{"formula": "amorphous InGaZnO4 of low density (5.24 g/cm³)", "case": "Zn atom (bonded to 4 O; 3.67 Å from the defect) at an O vacancy holding one H (charge +1; as H on metal; the missing O was bonded to 2 In and 2 Zn; nearest metals Zn at 1.7 Å, In at 2.3 Å, Zn at 2.4 Å, In at 2.8 Å and Zn at 4.3 Å)", "xc": "r2SCAN", "remark": "not checked against measurements; a learned potential made the glass; includes a lasting rearrangement of the glass; without the cell's charged background, about 0.2 eV higher per unit of positive charge; with the core hole its sign may differ", "Zn 1s binding energy shift without final-state effects, relative to the Zn average in the defect-free film [eV]": 0.67, "initial-state contribution to the Zn 1s binding energy shift, referenced to the same atom with no defect present [eV]": 0.00}